PBEsol predicts that random substitution of aluminum by molybdenum in Al (aluminum) (space group Fm-3m, No. 225) (5.8 defects per 100 lattice sites) has a shortest Mo–Mo distance of 3.08 Å, a d_min(Mo–Al) of 2.65 Å and a shortest Al–Al distance of 2.64 Å.